First-principles data

Q: What does r2SCAN on HSE06 geometries give for the complex formed by Al at the Hf position and Ta at the Hf position in m-HfO₂ (charge +1, spin 1/2, about C1 symmetry, nucleus: O with 1 Al at 1.84 Å and 2 Hf at 2.04 to 2.14 Å, 2.64 Å from the atom with the most spin) (remark: a lower, rearranged state exists)?
A: The ¹⁷O quadrupolar coupling constant C_Q is -1.00 MHz and the Voronoi atomic spin population ρ is 0.068 electrons.

Task: estimate the r2SCAN result for Ru in an interstitial position in 2H-AlN (charge +2).
Answer: ruthenium–nitrogen distance for the 3 closest nitrogen neighbors 2.15 angstrom, Ru–N stretching force constant for the 3 nearest N neighbors 10.9 eV/Å², interatomic distance r between Ru and its 4th–6th closest N atoms 2.20 angstrom, Ru–N stretching force constant for the 4th to 6th nearest N atoms 7.3 eV/Å², ruthenium–aluminum distance for the 3 closest aluminum neighbors 2.23 angstrom and Ru–Al stretching force constant for the 3 nearest Al neighbors 14.5 eV/Å²

Task: estimate the HSE06 ΔSCF on r2SCAN+rVV10 geometries result for a surface Ga atom (bonded to 4 N, and to Al of the adsorbate; 1.2 Å below the adsorbate-free surface's top heavy atom) beside intact adsorbed AlCl3 on clean GaN(101̄0) surface (coverage 1.01 per nm²) (remark: its lab check passed, but had no case like this; its calibration, in a metal, may not carry over; at best metastable, as a reacted form is lower).
Answer: Ga 2p3/2 BE (vs. E_vac of the adsorbate-free surface, one-point calibration to experiment) 1121.74 eV

Task: estimate the harmonic transition-state theory on RPBE//rev-vdW-DF2 result for adsorbed Si₃H₈ splitting into adsorbed SiH₃SiH₂ and adsorbed SiH₃ on the Si-terminated (110) facet of Mo₃Si, precovered with 3.7 N(CH₃)₂ nm⁻² (1.35 nm² cell) (remark: the layer rearranges into a higher form than its reference, and a lower one may exist; an adsorbate has partly split; the search may have missed a lower arrangement of the layer).
Answer: log10 k_fwd (s⁻¹) at 200 °C 8.5, log10 k_fwd (s⁻¹) at 300 °C 9.2, log10 k_fwd (s⁻¹) at 400 °C 9.7 and lg(k_rev/s⁻¹) at 300 °C, site-normalised, unit coverages 6.6